With DFT (PBEsol), we obtain for Sc2S2Te in Immm, orthorhombic (remark: without LO-TO splitting) an ω_max(Γ) of 331 1/cm.
Calculations on half-Heusler TiPdGe with SevenNet-0 (machine-learned potential) yield an incompressibility of 123 GPa.
Calculations on a sheet of SnHfS2Se2 with r2SCAN meta-GGA yield a VBM depth below vacuum of 6.3 eV.
With DFT (PBEsol), we obtain for IrPd3Ge4 in Pm, monoclinic a mean atomic volume of 16 Å3/atom.
Calculations on C4H6N2O4 in P-1, triclinic (under an applied pressure of 1 GPa) with DFT-LDA (remark: doubtful) yield an electron band mass of 5.37 m₀.
With r2SCAN meta-GGA, we obtain for D019 Mn3Ga a length of lattice vector a of 5.472 Å, a c-axis lattice parameter of 4.438 Å, a crystal density of 6.767 g/cm^3, an average nearest-neighbor distance ⟨dNN⟩ of 2.709 Å and a shortest distance between gallium and a neighbouring atom of 2.714 Å. In experiments on it, a = 5.4, c = 4.35 Å (hexagonal DO19). In experiments on Mn3Ga (tetragonal, I4/mmm), the density is 7184 kg/m³ (300 K, from X-ray cell).
With DFT (PBEsol), we obtain for Li3CoC4 in Immm a lowest zone-centre optic mode frequency (negative when imaginary) of 169.9 1/cm.
With DFT-LDA, we obtain for Sn3PbO8 in Pm, monoclinic ((001) in-plane biaxial strain of -1%) an onset energy of strong light absorption (abs. coeff. 10/μm) of 2.363 eV, a reflectance R at λ = 589 nm of 19.40 %, a n(589 nm) of 2.510, an extinction coefficient at 589 nm of 0.368, a n(193 nm) of 2.212 and an extinction coefficient at 193 nm of 0.564.
Calculations on PdZrF6 in R-3, rhombohedral with LDA (VWN) yield an electronic density of states near the Fermi level (within about 0.2 eV) of 1.034 states/eV per atom.
With r2SCAN meta-GGA, we obtain for CsGeO in I4/mmm, tetragonal an E_form of -0.9 eV/atom.
With HSE06 hybrid DFT, we obtain for Ta5Al in C2/m, monoclinic an electronic density of states near the Fermi level (within about 0.2 eV) of 0.555 states/eV per atom, a Voigt–Reuss–Hill shear modulus of 71.89 GPa, a Hill Young's modulus EH of 191.4 GPa, a Poisson's ratio from the Hill-averaged bulk and shear moduli of 0.331, a polycrystalline longitudinal elastic wave velocity vl of 4.439 km/s and an aggregate shear-wave velocity VS of 2.229 km/s.
With MACE-MPA-0 (machine-learned potential), we obtain for Pb3Nb2O8 in R-3m, rhombohedral a lowest zone-centre optic mode frequency (negative when imaginary) of -57.17 1/cm.
With DFT-LDA, we obtain for Cu4In3Sn3 in P3m1, trigonal (remark: doubtful: it includes the strain energy of another functional's geometry) an E_form of 0.0 eV/atom.
Calculations on In2Al4As5Bi in P3m1, trigonal with r2SCAN meta-GGA yield a crystal density of 4.887 g/cm^3, an average nearest-neighbor distance ⟨dNN⟩ of 2.516 Å, a length of lattice vector a of 4.178 Å, a c-axis lattice parameter of 20.71 Å and an average nearest-neighbor distance at the 4-coordinate Bi site of 2.670 Å.
Calculations on Co4Ga3Ge in R3 with DFT (PBEsol) yield a length of lattice vector a of 6.502 Å, a c-axis lattice parameter of 7.840 Å, a crystal density of 8.983 g/cm^3 and an average nearest-neighbor distance ⟨dNN⟩ of 2.360 Å.
Calculations on CsAgCdSe2 in I-4m2, tetragonal (constrained to the CsAgCdTe2 lattice) with mTASK yield an onset energy of strong light absorption (abs. coeff. 10/μm) of 3.893 eV, a reflectance R at λ = 589 nm of 13.89 %, a n(589 nm) of 2.188, an extinction coefficient at 589 nm of 0.008, a n(193 nm) of 2.374 and an extinction coefficient at 193 nm of 0.929.
With PBE0, we obtain for CsRb2IrO4 in I-4m2, tetragonal a computed band-gap energy of 2.3 eV.
Calculations on lanthanum monogermanide in Cmcm, orthorhombic with DFT (PBEsol) yield a mean atomic volume of 26 Å3/atom.
Calculations on Ag2TeBr6 in R-3 with TM (remark: doubtful) yield a reciprocal of the direction-averaged inverse hole effective mass of 1.111 m₀.
Calculations on RbNaCu4Cl4I2 in Pm, monoclinic with HSE06 hybrid DFT yield a mean atomic volume of 27 Å3/atom.
With HSE06 hybrid DFT, we obtain for Au4AgIn in Cmmm, orthorhombic (remark: doubtful: the k-mesh, or the interpolation on it, may be too coarse) an electronic density of states near the Fermi level (within about 0.2 eV) of 0.236 states/eV per atom.
With DFT (PBEsol), we obtain for CsBrF2 in R-3m, rhombohedral a crystal density of 3.395 g/cm^3, an average nearest-neighbor distance ⟨dNN⟩ of 2.229 Å, a length of lattice vector a of 4.880 Å, a c-axis lattice parameter of 17.84 Å and an average nearest-neighbor distance at the 6-coordinate Cs site of 2.989 Å.
With PBEsol+U, we obtain for ErAuAg in I4mm, tetragonal a net magnetic moment μ of 0.8 μ_B/atom.
With rev-vdW-DF2, we obtain for C10H8I2N2Pt in C2/c, monoclinic (remark: doubtful) an electron band mass of 2.78 m₀.
Calculations on trimanganese silicide in Pm-3m, cubic with r2SCAN+rVV10 yield a net magnetic moment μ of 1.8 μ_B/atom.
Calculations on FeCo2Ga in Fm-3m, cubic with PBEsol+DMFT yield a largest local d moment surviving at long times in the paramagnet of 2.577 Bohr magnetons and a maximum instantaneous local moment of a d shell of 2.784 Bohr magnetons.
Calculations on Fe3IrSi4 in R3, rhombohedral with PET-OMat-S (machine-learned potential) yield a Voigt–Reuss–Hill shear modulus of 107.0 GPa, a Hill Young's modulus EH of 272.7 GPa, an elastic stiffness constant C11 of 347.6 GPa, an elastic stiffness constant C12 of 129.6 GPa, an elastic stiffness constant C13 of 114.4 GPa and an elastic stiffness constant C33 of 402.0 GPa.
Calculations on Ir2PtAl3 in P4/mmm, tetragonal with rev-vdW-DF2 yield a mean atomic volume of 14 Å3/atom.
With mBEEF, we obtain for MnC18N5H16O4 in P-1, triclinic (uniaxial [001] strain of +4.5%, laterally clamped) (remark: doubtful) an electron band mass of 3.24 m₀.
With r2SCAN meta-GGA, we obtain for Cd5S3SeTe in R3m (remark: doubtful) an electronic density of states near the Fermi level (within about 0.2 eV) of 0.111 states/eV per atom.
With DFT (PBEsol), we obtain for PtAgRu6 in P2/m an incompressibility of 288 GPa.
Calculations on tantalum disulphide in R-3m, rhombohedral (uniaxial [0001] strain of +2%, laterally clamped) with rev-vdW-DF2 yield an electronic density of states near the Fermi level (within about 0.2 eV) of 0.502 states/eV per atom, a strain energy of 0.941 meV per atom and a σ (uniaxial, tension positive) of 0.892 GPa.